Simulation summary

Task: estimate the rev-vdW-DF2 result for trigonal Au2 Pb1 S5 Sn1 [P3m1].
Answer: volume 21.3 Å³ per atom

Task: estimate the MACE-MPA-0 (machine-learned potential) result for cubic Cd2 Pt1 [Fm-3m] (on the lattice of PtGa2).
Answer: shear modulus (Hill average) 14.70 GPa, Young's modulus (Hill average) 43.26 GPa, elastic constant C11 278.5 GPa, elastic constant C12 239.4 GPa and elastic constant C44 12.14 GPa

Q: What does PBE+D3(BJ) give for monoclinic Al3 B5 N4 P4 [Cm] (-1.5% uniaxial strain along [100])?
A: The longest distance from Al to its first shell of neighbours is 2.390 Å and the mean transverse strain is 0.255 %.

Task: estimate the PBE result for monoclinic Cd5 Mg1 S3 Te3 [Pm] (+3.6% biaxial strain in the (001) plane, other dimensions held).
Answer: mean distance to the nearest neighbour 2.672 Å, shortest distance from Mg to its first shell of neighbours 2.517 Å and longest distance from Mg to its first shell of neighbours 2.970 Å

Q: What does PBEsol give for a sheet of ordered AlSe0.5S0.5 (+1% biaxial strain in its plane)?
A: The calculated smallest direct gap is 2.595 eV.

Q: What does SCAN give for Pb4SSe3 [P4/mmm]?
A: The calculated smallest direct gap is 0.416 eV.

Q: What does HSE06@PBE give for a sheet of Br1 S3?
A: The ionization potential is 5.74 eV.

Task: estimate the r2SCAN result for a sheet of HfZrTe2Se2 (+1.6% biaxial strain in its plane) (remark: doubtful).
Answer: electron affinity 4.84 eV

Task: estimate the revTPSS result for orthorhombic Al4 Nb1 Ti1 [Amm2] (remark: doubtful: it includes the strain energy of another functional's geometry).
Answer: formation energy -0.41 eV per atom

Task: estimate the optB88-vdW result for ZrSi2O6 [C222] (remark: doubtful).
Answer: hole mass (harmonic mean over directions) 1.957 m_e

Task: estimate the PBEsol result for RuCoNi2Si8 [P2/m] (-3% biaxial strain in the (001) plane).
Answer: density of states within about 0.4 eV of the Fermi level 0.258 states/eV per atom

Task: estimate the PBE result for trigonal ordered Ga0.5Al0.5N [P3m1].
Answer: calculated smallest direct gap 2.696 eV